Simulation summary

Formula  Symmetry  Case  Theory  Result  measured
Al2BGaNP3  Amm2, orthorhombic  -  DFT (PBEsol)  lattice parameter a 3.475 Å; lattice parameter b 7.093 Å; c 10.08 Å  -
PdTe2  Pa-3, cubic  Cu replacing Pd, substituted fraction x = 1/8  DFT (PBEsol)  lattice parameter a 6.560 Å; average nearest-neighbor distance at the 6-coordinate dopant site 2.695 Å; relative change in volume per atom -0.235 %  -
GaInO3  R32, rhombohedral  Mo replacing In, substituted fraction x = 1/8  DFT (PBEsol)  lattice parameter a 5.280 Å; c 13.88 Å; average nearest-neighbor distance at the 6-coordinate dopant site 2.102 Å; relative change in volume per atom -0.408 %  -
AlAs2In2Sb  Imm2, orthorhombic  Ge replacing In (next to 4 As), substituted fraction x = 1/10  DFT (PBEsol)  lattice parameter a 4.275 Å; lattice parameter b 4.325 Å; average nearest-neighbor distance at the 4-coordinate dopant site 2.516 Å  -
YNi2  Fd-3m  Rh substituting for Ni, 1 in 16  DFT (PBE)  lattice parameter a 7.212 Å; average nearest-neighbor distance at the 6-coordinate dopant site 2.608 Å; relative change in volume per atom 0.987 %  -
HfNb2  P-3m1, trigonal  Mn replacing Hf, 25% Mn doping  DFT (PBEsol)  lattice parameter a 4.664 Å; c 5.637 Å; average nearest-neighbor distance at the 14-coordinate dopant site 2.978 Å; relative change in volume per atom -5.096 %  -
Fe4Pt5Ni7  P-4m2  Ag substituting for Pt (next to 4 Fe and 8 Ni), 20% Ag  DFT (PBEsol)  lattice parameter a 3.655 Å; c 14.79 Å; average nearest-neighbor distance at the 12-coordinate dopant site 2.598 Å; relative change in volume per atom 0.655 %  -
MoNbSe8W2  Pmm2, orthorhombic  -  PBE+D3(BJ)  lattice parameter a 3.314 Å; lattice parameter b 12.62 Å; c 5.742 Å  -
ordered Mg0.75Zn0.25F2  C2/m, monoclinic  Na replacing Mg (site 2 of 2), 8.33% Na doping  DFT (PBEsol)  lattice parameter a 9.361 Å; lattice parameter b 6.170 Å; c 4.675 Å; average nearest-neighbor distance at the 6-coordinate dopant site 2.194 Å; relative change in volume per atom 1.460 %  -
Mo3Te8Zr  Pm, monoclinic  Br replacing Te (site 3 of 8), substituted fraction x = 1/16  r²SCAN+D3(BJ)  lattice parameter a 6.308 Å; lattice parameter b 3.605 Å; c 14.29 Å; average nearest-neighbor distance at the 3-coordinate dopant site 2.810 Å; relative change in volume per atom 3.162 %  -
ordered BaZr0.5Ti0.5O3  Fm-3m, cubic  -  DFT (PBEsol)  lattice parameter a 8.166 Å; crystallographic density D_x 6.217 g/cm^3; mean distance to the closest neighbouring atom 2.175 Å; average nearest-neighbor distance around Ba (CN = 12) 2.888 Å  -
Mn2IrGe  F-43m  -  DFT (PBEsol)  lattice parameter a 5.854 Å  -
InO7ScSi2  C2, monoclinic  Cd replacing In, substituted fraction x = 1/4  r2SCAN meta-GGA  lattice parameter a 6.600 Å; lattice parameter b 8.609 Å; c 4.710 Å; average nearest-neighbor distance at the 6-coordinate dopant site 2.319 Å; relative change in volume per atom 0.812 %  -
Al2C3NbTi4  R3m, rhombohedral  -  DFT (PBEsol)  lattice parameter a 3.061 Å; c 48.27 Å  -
ordered Ga0.5Al0.5N  P3m1, trigonal  Si replacing N (site 1 of 6), 16.7% Si doping  DFT (PBE)  lattice parameter a 3.186 Å; c 16.95 Å; average nearest-neighbor distance at the 4-coordinate dopant site 2.459 Å; relative change in volume per atom 10.93 %  -
cubic AlN  F-43m, cubic  C replacing N, substituted fraction x = 1/16  DFT (PBEsol)  lattice parameter a 4.394 Å; average nearest-neighbor distance at the 4-coordinate dopant site 1.954 Å; relative change in volume per atom 1.162 %  -
ClCu-IV  -  O replacing Cl, substituted fraction x = 1/16  DFT-LDA  lattice parameter a 6.291 Å; average nearest-neighbor distance at the 4-coordinate dopant site 1.915 Å; relative change in volume per atom -2.411 %  -
TaTe4W  P-6m2, hexagonal  Sb replacing Te (next to 3 Ta), 25% Sb doping  rev-vdW-DF2  lattice parameter a 3.470 Å; c 14.72 Å; average nearest-neighbor distance at the 3-coordinate dopant site 2.969 Å; relative change in volume per atom -3.095 %  -
Ni  Fm-3m  Au substituting for Ni, 1 in 27  DFT (PBEsol)  lattice parameter a 3.493 Å; average nearest-neighbor distance at the 12-coordinate dopant site 2.524 Å; relative change in volume per atom 2.514 %  -
SiGe  Amm2  Co substituting for Si (next to 4 Ge), under -1.2% of biaxial strain in the (100) plane ({110} on the underlying cubic axes), 1 in 16  DFT (PBE)  lattice parameter a 3.995 Å; lattice parameter b 7.839 Å; c 11.08 Å; average nearest-neighbor distance at the 4-coordinate dopant site 2.296 Å; relative change in volume per atom -0.067 %  -
MgReTaZn  F-43m, cubic  Mo replacing Re, substituted fraction x = 1/8  DFT (PBEsol)  lattice parameter a 6.316 Å; average nearest-neighbor distance at the 8-coordinate dopant site 2.758 Å; relative change in volume per atom 0.463 %  -
antifluorite Ir2P  -  -  DFT (PBE)  lattice parameter a 5.590 Å  a = 5.535 Å (antifluorite)
BN  -  sheet  DFT (PBEsol)  lattice parameter a 2.504 Å; thickness excluding van der Waals radii 0.000 Å  -
C3Hf4N  Pm-3m, cubic  -  DFT (PBEsol)  lattice parameter a 4.577 Å  -
wurtzite CdSe  P6_3mc, hexagonal  -  DFT-LDA  lattice parameter a 4.260 Å; c 6.960 Å  a = 4.3 Å (hexagonal, point group 6mm, single crystal)
ordered Sn0.5Ge0.25Si0.25  P3m1, trigonal  Ga replacing Si (next to 1 Si and 3 Sn), 12.5% Ga doping  DFT (PBEsol)  lattice parameter a 4.246 Å; c 14.21 Å; average nearest-neighbor distance at the 4-coordinate dopant site 2.542 Å; relative change in volume per atom 0.284 %  -
ordered In0.25Ga0.75N  P3m1, trigonal  -  DFT (PBEsol)  lattice parameter a 3.264 Å; c 10.71 Å  -
α-PbO2-type GeO2  -  -  DFT (PBE)  lattice parameter a 4.369 Å; lattice parameter b 5.402 Å; c 4.835 Å; crystallographic density D_x 6.090 g/cm^3; mean distance to the closest neighbouring atom 1.896 Å; minimum atomic pair distance r_min 1.896 Å  GeO2 (rutile, P42/mnm): density 6.2777 g/cm³ (298 K, X-ray density)
GeSi2O6  C2  -  DFT (PBE)  lattice parameter a 8.804 Å; lattice parameter b 5.005 Å; c 5.575 Å; crystallographic density D_x 3.039 g/cm^3; mean distance to the closest neighbouring atom 1.645 Å; average nearest-neighbor distance around Ge (CN = 4) 1.753 Å  -
GeMoSi  I4mm, tetragonal  -  DFT (PBEsol)  lattice parameter a 3.246 Å; c 8.008 Å; crystallographic density D_x 7.742 g/cm^3; mean distance to the closest neighbouring atom 2.617 Å; minimum atomic pair distance r_min 2.614 Å  -
A-type O3Sc2  -  -  DFT (PBEsol)  lattice parameter a 3.362 Å; c 5.550 Å  -
AlGa2O6Sc  R3, rhombohedral  Ge replacing Al, substituted fraction x = 1/4  DFT (PBEsol)  lattice parameter a 5.047 Å; c 13.64 Å; average nearest-neighbor distance at the 6-coordinate dopant site 2.015 Å; relative change in volume per atom 2.150 %  -